First-principles data

| crystal | symmetry | case | functional | remark | result |
|---|---|---|---|---|---|
| wurtzite ZnO | P63mc | P on O's site | r2SCAN | - | nearest-neighbour distance dNN of P (neighbour: O), charge +3 1.58 angstrom; Δr(P) from the lattice site, q = +3 2.29 angstrom |
| wurtzite BeO | P63mc | Li on Be's site, net spin 2 μB at charge +1 and 1 μB at charge 0 | DD-r²SCAN | from an extrapolated curve; such barriers missed their lab check, and real ones can be far lower | classical hole capture barrier at charge 0 from the configuration coordinate diagram 0.01 eV; Marcus barrier height for hole trapping at the defect with charge 0 0.01 eV |